PBEsol + Boltzmann transport with a constant relaxation time gives filled beta-Mn-type Pt2Mo3N (geometry optimized at the r²SCAN level) (remark: the same calculation in r2SCAN missed its lab check on Hall coefficients for a constant mean free path) an ordinary weak-field Hall coefficient at 295 K (negative if electron-like) of -19.3 ×10⁻¹⁰ m³/C.
r²SCAN + spin-orbit coupling + Boltzmann transport with a constant relaxation time gives Re3B (space group Cmcm, no. 63) (r²SCAN geometry, a < c < b setting) (remark: the same calculation in r2SCAN missed its lab check on Hall coefficients for a constant mean free path; so anisotropic that a polycrystal's value can lie far from the mean) an ordinary weak-field Hall coefficient at 295 K (negative if electron-like) (field along a) of -0.771 ×10⁻¹⁰ m³/C, an ordinary weak-field Hall coefficient at 295 K (negative if electron-like) (field along b) of -0.400 ×10⁻¹⁰ m³/C, an ordinary weak-field Hall coefficient at 295 K (negative if electron-like) (field along c) of -0.611 ×10⁻¹⁰ m³/C and an ordinary weak-field Hall coefficient at 295 K (negative if electron-like) (averaged over directions) of -0.594 ×10⁻¹⁰ m³/C.
PBEsol + Boltzmann transport with a constant relaxation time gives In3Zr (space group I4/mmm, no. 139) (geometry optimized at the r²SCAN level) (remark: the same calculation in r2SCAN missed its lab check on Hall coefficients for a constant mean free path; so anisotropic that a polycrystal's value can lie far from the mean) an ordinary weak-field Hall coefficient at 295 K (negative if electron-like) (field along a) of -7.31 ×10⁻¹⁰ m³/C, an ordinary weak-field Hall coefficient at 295 K (negative if electron-like) (field along c) of -4.29 ×10⁻¹⁰ m³/C and an ordinary weak-field Hall coefficient at 295 K (negative if electron-like) (averaged over directions) of -6.30 ×10⁻¹⁰ m³/C.
HSE06 + Boltzmann transport with a constant relaxation time gives PdSc2 (space group Fd-3m, no. 227) (geometry optimized at the r²SCAN level) (remark: the same calculation in r2SCAN missed its lab check on Hall coefficients for a constant mean free path; it has a gap, or nearly one, in some functional, so may be no metal) an ordinary weak-field Hall coefficient at 295 K (negative if electron-like) of 4.43 ×10⁻¹⁰ m³/C.